{"compound": "gas-phase ion-pair dissociation e⁻ + RuH₂Cl₂ → RuHCl₂⁺ + H⁻ + e⁻", "method": "PBE0-D3(BJ)//ωB97X-D3(BJ)", "remark": "not checked against measurements", "0 K thermochemical limit for the reaction [eV]": 11.41}
{"compound": "TiI₄ adsorbed on the amorphous SiO₂ surface carrying 4.1 OH per square nanometre", "system": "intact molecule, surface coverage 0.69 nm^-2", "method": "r2SCAN+rVV10", "remark": "one small patch, and a learned potential made the glass; the surface is metastable, as it has a lower form", "net charge of the adsorbed species by Bader partitioning [e]": -0.02, "E_vac(after adsorption) − E_vac(before adsorption) [eV]": 0.74}
{"compound": "clean Ru(0001) surface", "system": "(3-aminopropyl)triethoxysilane adsorbed, supercell area of 1.01 nm²", "method": "transition-state theory on optB88-vdW//r2SCAN+rVV10", "remark": "not checked against measurements; crowded by its periodic images", "Arrhenius parameter E_a of molecular desorption at 250 °C [eV]": 2.25, "log10 of the rate constant for non-dissociative desorption in s⁻¹ at 150 °C": -6.2, "log10 of the rate constant for non-dissociative desorption in s⁻¹ at 250 °C": -1.0, "log10 of the rate constant for non-dissociative desorption in s⁻¹ at 350 °C": 2.4, "log10 of the rate constant for non-dissociative desorption in s⁻¹ at 450 °C": 4.9}
{"compound": "F-terminated m-HfO₂(1̄11) (18.3 F nm⁻²)", "system": "ligand transfer F* + Zn(C2H5)2 → C2H5* + ZnF(C2H5), which hands C2H5 to a top Hf atom (originally bonded to 5 F and 3 O), cell area 1.31 nm²", "method": "transition-state theory on rev-vdW-DF2//r2SCAN+rVV10", "remark": "r2SCAN+rVV10 missed its lab check on barriers; a higher saddle may lie on the way; the products lie above the transition state; the starting site has a lower form; the surface is metastable, as it has a lower form", "log10 of the rate per empty site in s⁻¹ for gas-phase reactant at 1 Torr crossing the barrier at 150 °C": 1.8, "log10 of the rate per empty site in s⁻¹ for gas-phase reactant at 1 Torr crossing the barrier at 250 °C": 1.5, "log10 of the rate per empty site in s⁻¹ for gas-phase reactant at 1 Torr crossing the barrier at 350 °C": 1.4, "log10 of the rate constant (s⁻¹) from the adsorbed state at 150 °C": 9.4, "log10 of the rate constant (s⁻¹) from the adsorbed state at 250 °C": 10.0, "log10 of the rate constant (s⁻¹) from the adsorbed state at 350 °C": 10.4}
{"compound": "α-Al2O3", "space_group": "R-3c", "system": "As on Al's site, charge -3, spin 1/2, about C1 symmetry, nucleus: Al with 6 O at 1.85 to 2.02 Å, 2.67 Å from the atom with the most spin", "method": "r2SCAN on HSE06 geometries", "remark": "this charge is never the stable one; the isotropic part lacks core polarization", "isotropic ²⁷Al HFCC [MHz]": 20.2, "²⁷Al anisotropic hyperfine constant b (A∥ = a + 2b) [MHz]": 5.04}
{"compound": "Si(100)-(2×1), with one H on each dimer atom", "system": "reaction HfCp2Me2 → Hf(C5H5)2Me* + Me* (opening one of the surface's Si-Si bonds; HfCp2Me2 = bis(cyclopentadienyl)dimethylhafnium), 1.18 nm² cell", "method": "r2SCAN+rVV10", "d_TS(Hf–Si) of the bond formed in the reaction [angstrom]": 3.42, "d_TS(C–Si) of the bond formed in the reaction [angstrom]": 2.25, "d_TS(Hf–C) of the bond cleaved in the reaction [angstrom]": 2.72, "interatomic Si–Si distance at the TS for a bond that breaks [angstrom]": 2.39, "TS imaginary frequency (lower bound) [cm^-1]": 348}
{"compound": "amorphous oxide of In and Ga in the atomic ratio 1:1", "system": "Ga atom (with a share of the trapped electrons; neighbours O at 1.90, 1.90, 2.02 and 2.18 Å; nearest metal In at 2.65 Å; 1.71 Å from the defect) at an O vacancy holding one H (charge -1; as H on metal; the missing O was bonded to 1 In and 2 Ga; nearest metals In at 1.5 Å, Ga at 1.7 Å, Ga at 2.7 Å, Ga at 3.5 Å and In at 3.7 Å)", "method": "LAK ΔSCF on r2SCAN geometries", "remark": "not checked against measurements; a learned potential made the glass; metals trap two of the electrons, and in HSE06 such forms are almost never as stable as charge +1; without the cell's charged background, about 0.2 eV higher per unit of positive charge", "core-electron binding energy shift ΔCEBE of Ga 2p from the Ga mean in the defect-free film [eV]": -0.36}
{"compound": "the gas-phase reaction [Sc(OMe)3]2 → 2 Sc(OMe)3", "method": "ωB97M-V//PBE0-D3(BJ)", "remark": "not checked against measurements; unsure, as CCSD(T) disagrees", "dissociation enthalpy at 298 K [kJ/mol]": 255.2, "Gibbs free energy of reaction at 298 K and 1 bar [kJ/mol]": 191, "Gibbs free energy of reaction at 500 K and 1 bar [kJ/mol]": 145, "Gibbs free energy of reaction at 700 K and 1 bar [kJ/mol]": 101}